Simulation summary

Task: estimate the PET-OMAD-S (machine-learned potential) result for YRuAl in P-62m (remark: without LO-TO splitting).
Answer: top zone-centre optical mode 335 cm^-1

Q: What does MACE-MPA-0 (machine-learned potential) give for tetragonal Ca2OTe in #129 (remark: without LO-TO splitting)?
A: The top zone-centre optical mode is 385 cm^-1.

Q: What does r2SCAN give for tetragonal CuPS3 in #136 (+1.2% uniaxial strain along [001]) (remark: without LO-TO splitting)?
A: The top zone-centre optical mode is 568 cm^-1.

Task: estimate the PET-OMat-S (machine-learned potential) result for Ag2ZnGeTe4 in I-4 (remark: without LO-TO splitting).
Answer: top zone-centre optical mode 202 cm^-1

Task: estimate the r2SCAN result for tetragonal MgPb2S2Se in #139 (at 4 GPa) (remark: without LO-TO splitting).
Answer: top zone-centre optical mode 306 cm^-1

Q: What does PET-OMat-S (machine-learned potential) give for monoclinic CdGeAsSb in #9 (+2% biaxial strain in the (100) plane, other dimensions held) (remark: without LO-TO splitting)?
A: The top zone-centre optical mode is 221 cm^-1.

Q: What does optB88-vdW give for tetragonal Ti2TaSb in #123 (remark: without LO-TO splitting)?
A: The top zone-centre optical mode is 245 cm^-1.

Task: estimate the HSE12 result for tetragonal Ag2AuTlTiSe4 in #111 (remark: without LO-TO splitting).
Answer: top zone-centre optical mode 315 cm^-1

Q: What does MACE-MPA-0 (machine-learned potential) give for cubic MnSi4 in #229 (remark: without LO-TO splitting)?
A: The top zone-centre optical mode is 493 cm^-1.

Q: What does SevenNet-0 (machine-learned potential) give for trigonal Ge3Si2C in #156 (+1% biaxial strain in the (10-10) plane) (remark: without LO-TO splitting)?
A: The top zone-centre optical mode is 671 cm^-1.

Q: What does PBEsol give for tetragonal CuGeP2 in #122 (-1% biaxial strain in the (001) plane) (remark: without LO-TO splitting)?
A: The top zone-centre optical mode is 360 cm^-1.

Q: What does PBEsol give for rhombohedral Li2TaBiO6 in #146 (+0.5% biaxial strain in the (0001) plane) (remark: without LO-TO splitting)?
A: The top zone-centre optical mode is 767 cm^-1.

Q: What does CHGNet 0.3.0 (machine-learned potential) give for monoclinic FeNi2Te4 in #12 (+3% biaxial strain in the (001) plane, other dimensions held) (remark: without LO-TO splitting)?
A: The top zone-centre optical mode is 186 cm^-1.

Task: estimate the PET-OMAD-S (machine-learned potential) result for triclinic ordered In0.5Al0.25Ga0.25S in #1 (remark: without LO-TO splitting).
Answer: top zone-centre optical mode 459 cm^-1

Q: What does PBEsol give for tetragonal Ta2RhCo in #123 (remark: without LO-TO splitting)?
A: The top zone-centre optical mode is 208 cm^-1.

Task: estimate the BEEF-vdW result for cubic LiYPdGe in #216 (remark: without LO-TO splitting).
Answer: top zone-centre optical mode 340 cm^-1